bare Ru(0001), H2O adsorbed on a full inhibitor layer of 1,3-dimethylimidazol-2-ylidene (bound by IMe → C5H7N2* + ½ H2; 3.8 per nm²), 1.57 nm² cell by optB88-vdW//r2SCAN+rVV10 (remark: r2SCAN+rVV10 missed its lab check on layers' densities and losses) => non-dissociative adsorption energy (negative if bound) -0.49 eV
β-Si3N4(0001) with 6.0 OH and 6.0 NH per nm², carrying the product of O-H* + Ru(EtCp)(NC4H4) → O-Ru(EtCp)* + pyrrole, H2 adsorbed, 1.50 nm² cell by HSE06-D3(BJ)//r2SCAN+rVV10 (remark: not checked against measurements; the slab has a lower form) => non-dissociative adsorption energy (negative if bound) -0.64 eV
bare (100) face of TiN, Mo(CO)6 adsorbed on a full inhibitor layer of octylphosphonic acid (bound by OctPO3H2 → PC8H18O3* + ½ H2; 5.0 per nm²), less one molecule per cell,, 1.78 nm² cell by r2SCAN+rVV10 (remark: not checked against measurements) => non-dissociative adsorption energy (negative if bound) -0.59 eV
Si0.5Ge0.5(100) surface in which each Si–Ge dimer has OH on Si and H on Ge, with the OH alternating between the two sides of the row, tricarbonyl(trimethylenemethane)ruthenium adsorbed, 1.22 nm² cell by rev-vdW-DF2//r2SCAN+rVV10 (remark: not checked against measurements; one random arrangement of the alloy) => non-dissociative adsorption energy (negative if bound) -0.56 eV
clean Cu(111) surface, HfCl4 adsorbed on a full inhibitor layer of phenylphosphonic acid (bound by PhPO3H2 → PC6H6O3* + ½ H2; 4.7 per nm²), less one molecule per cell,, 1.48 nm² cell by r2SCAN+rVV10 (remark: not checked against measurements; it binds more strongly between the inhibitors) => non-dissociative adsorption energy (negative if bound) -0.62 eV
distorted bare cubic TaN(100) surface, pentakis(dimethylamido)tantalum adsorbed on a full inhibitor layer of aniline (bound by aniline → C6H6N* + ½ H2; 3.9 per nm²), less one molecule per cell,, 1.54 nm² cell by optB88-vdW//r2SCAN+rVV10 (remark: not checked against measurements; its electronic state is in doubt; the ideal slab's distortion is peculiar to this cell) => non-dissociative adsorption energy (negative if bound) -1.29 eV
hydroxylated monoclinic ZrO2(-111) with 4.5 bridging OH nm⁻², (benzene)(1,3-cyclohexadiene)ruthenium adsorbed, 1.33 nm² cell by ωB97M-V//r2SCAN+rVV10 (remark: not checked against measurements) => non-dissociative adsorption energy (negative if bound) -1.11 eV
methylated amorphous SiO2 (a model of SiOCH), with 2.8 Si-CH3 and 1.4 OH per nm², carrying the product of O-H* + CoCp2 → O-Co(C5H5)* + CpH, H2 adsorbed, 1.45 nm² cell by HSE06-D3(BJ)//r2SCAN+rVV10 (remark: not checked against measurements; one patch of a glass that a learned potential made; the precursor's own reaction is doubtful; the slab may have a lower form) => non-dissociative adsorption energy (negative if bound) 0.18 eV
amorphous Ta2O5 with adsorbed O-Ru(EtCp)* (OH density 4.7 per nm²) from the reaction of Ru(EtCp)(dmpd) with O-H* that releases dimethylpentadiene (Hdmpd), H2 adsorbed, 1.27 nm² cell by optB88-vdW//r2SCAN+rVV10 (remark: not checked against measurements; a bond of the adsorbed molecule is much longer than in the gas; one patch of a glass that a learned potential made; the precursor's own reaction is doubtful; the slab has a lower form) => non-dissociative adsorption energy (negative if bound) -0.37 eV
wurtzite CoO(0001) with 5.7 bridging OH per nm² (a model of cobalt's native oxide), HfCl4 adsorbed on a full inhibitor layer of butylphosphonic acid (bound by BuPO3H2 → PC4H10O3* + H*; 2.8 per nm²), 1.40 nm² cell by HSE06-D3(BJ)//r2SCAN+rVV10 (remark: not checked against measurements; it binds more strongly between the inhibitors) => non-dissociative adsorption energy (negative if bound) -1.59 eV
clean W(110) surface, triethylaluminium adsorbed on a full inhibitor layer of butanethiol (bound by BuSH → C4H9S* + ½ H2; 6.1 per nm²), less one molecule per cell,, 1.48 nm² cell by rev-vdW-DF2//r2SCAN+rVV10 (remark: not checked against measurements; its electronic state is in doubt; the reference layer relaxed to a lower form) => non-dissociative adsorption energy (negative if bound) -0.51 eV
(2×1)-O/Mo(110) with 1/2 ML of O at 3-fold sites, tricarbonyl(trimethylenemethane)ruthenium adsorbed on a full inhibitor layer of aniline (bound by aniline → C6H6N* + ½ H2; 3.9 per nm²), less one molecule per cell,, 1.82 nm² cell by r2SCAN+rVV10 (remark: not checked against measurements) => non-dissociative adsorption energy (negative if bound) -0.61 eV
amorphous Al2O3 with 7.2 OH per nm², (cyclopentadienyl)indium adsorbed on a full inhibitor layer of aniline (bound by aniline + OH* → C6H6N* + H2O; 4.5 per nm²), less one molecule per cell,, 1.11 nm² cell by optB88-vdW//r2SCAN+rVV10 (remark: not checked against measurements; one patch of a glass that a learned potential made; the slab has a lower form) => non-dissociative adsorption energy (negative if bound) -0.55 eV
Si(100)-(2×1) with one Si–OH and one Si–H per dimer and all Si–OH sites along the same edge of the row, tetrakis(dimethylamido)hafnium adsorbed on a full inhibitor layer of (dimethylamino)trimethylsilane (bound by SiMe3(NMe2) + H* → SiC3H9* + C2H7N; 3.4 per nm²), 1.18 nm² cell by r2SCAN+rVV10 (remark: not checked against measurements) => non-dissociative adsorption energy (negative if bound) -0.58 eV
amorphous HfO2 with 6.7×10¹⁴ OH/cm², HfCl4 adsorbed on a full inhibitor layer of 1,3-dimethylimidazol-2-ylidene (bound by IMe + H* → C5H9N2*; 0.8 per nm²), 1.19 nm² cell by HSE06-D3(BJ)//r2SCAN+rVV10 (remark: not checked against measurements; one patch of a glass that a learned potential made) => non-dissociative adsorption energy (negative if bound) -3.48 eV
amorphous WO3 with 4.1 OH per nm² (a model of tungsten's native oxide), carrying the product of O-H* + MoCp2H2 → O-MoH2(C5H5)* + CpH, H2 adsorbed, 1.46 nm² cell by rev-vdW-DF2//r2SCAN+rVV10 (remark: not checked against measurements; one patch of a glass that a learned potential made) => non-dissociative adsorption energy (negative if bound) -0.10 eV
hydroxylated hexagonal La2O3(0001), with 10.0 OH per nm², bis(ethylcyclopentadienyl)ruthenium adsorbed on a full inhibitor layer of butanethiol (bound by BuSH + OH* → C4H9S* + H2O; 5.8 per nm²), 1.20 nm² cell by HSE06-D3(BJ)//r2SCAN+rVV10 (remark: not checked against measurements; crowded by its periodic images; the slab has a lower form; the surface has many forms, and lower ones may exist) => non-dissociative adsorption energy (negative if bound) -0.56 eV
H-terminated Ge(100)-(2×1), one H per surface dimer atom, bis(ethylcyclopentadienyl)ruthenium adsorbed, 1.28 nm² cell by rev-vdW-DF2//r2SCAN+rVV10 (remark: not checked against measurements) => non-dissociative adsorption energy (negative if bound) -0.61 eV
clean Rh(111) surface, MoO2Cl2 adsorbed on a full inhibitor layer of (dimethylamino)trimethylsilane (bound by SiMe3(NMe2) → SiC5H14N* + ½ H2; 2.0 per nm²), 0.99 nm² cell by rev-vdW-DF2//r2SCAN+rVV10 (remark: not checked against measurements; its electronic state is in doubt; r2SCAN+rVV10's magnetism here may be an artefact) => non-dissociative adsorption energy (negative if bound) -1.66 eV
OH-terminated disordered RuO2 layer on Ru(0001) at 3.8 OH/nm², modelling native ruthenium oxide, MoO2Br2 adsorbed, 1.57 nm² cell by r2SCAN+rVV10 (remark: not checked against measurements; includes a change of the surface's moments; one patch of a glass that a learned potential made; the adsorbed molecule has a nearly broken bond) => non-dissociative adsorption energy (negative if bound) -2.44 eV
model native oxide of Mo: a-MoO3, 4.1 OH nm⁻², bis(ethylcyclopentadienyl)ruthenium adsorbed on a full inhibitor layer of bis(dimethylamino)dimethylsilane (bound by SiMe2(NMe2)2 + H* → SiC4H12N* + C2H7N; 2.0 per nm²), 1.46 nm² cell by HSE06-D3(BJ)//r2SCAN+rVV10 (remark: not checked against measurements; one patch of a glass that a learned potential made) => non-dissociative adsorption energy (negative if bound) -0.81 eV
bare (001) surface of tetragonal β-Mo2N-type W2N, bis(ethylcyclopentadienyl)ruthenium adsorbed on a full inhibitor layer of (dimethylamino)trimethylsilane (bound by SiMe3(NMe2) → SiC5H14N* + ½ H2; 2.0 per nm²), 1.46 nm² cell by r2SCAN+rVV10 (remark: not checked against measurements; its electronic state is in doubt; the slab has a lower form) => non-dissociative adsorption energy (negative if bound) -1.06 eV
AlN(0001) with every outermost Al atom capped by NH2 or NH3 in a 3:1 ratio, after MoO2Br2 reacts at N-H* to give N-MoO2Br* and HBr, H2 adsorbed, 1.00 nm² cell by HSE06-D3(BJ)//r2SCAN+rVV10 (remark: not checked against measurements; the polar slab has an unscreened field; the precursor's own reaction is doubtful) => non-dissociative adsorption energy (negative if bound) -0.10 eV
clean Ir(111) surface, tetrakis(dimethylamido)hafnium adsorbed, 1.02 nm² cell by rev-vdW-DF2//r2SCAN+rVV10 (remark: this method missed its lab check on desorption) => non-dissociative adsorption energy (negative if bound) -3.38 eV
clean Pt(111) surface, HfCl4 adsorbed on a full inhibitor layer of butanal (bound by butanal → C4H7O* + ½ H2; 5.4 per nm²), less one molecule per cell,, 1.67 nm² cell by rev-vdW-DF2//r2SCAN+rVV10 (remark: not checked against measurements; the reference layer relaxed to a lower form) => non-dissociative adsorption energy (negative if bound) -0.81 eV
uncovered WC(0001) terminated by W, MoO2Cl2 adsorbed on a full inhibitor layer of aniline (bound by aniline → C6H6N* + ½ H2; 3.4 per nm²), 0.88 nm² cell by optB88-vdW//r2SCAN+rVV10 (remark: not checked against measurements; the layer has a lower form) => non-dissociative adsorption energy (negative if bound) -1.31 eV
bare TiSi2 (C54) (001), H2O adsorbed on a full inhibitor layer of bis(dimethylamino)dimethylsilane (bound by SiMe2(NMe2)2 → SiC4H12N* + C2H6N*; 1.3 per nm²), 1.57 nm² cell by RPBE//r2SCAN+rVV10 (remark: r2SCAN+rVV10 missed its lab check on layers' densities and losses; the slab has a lower form) => non-dissociative adsorption energy (negative if bound) -0.09 eV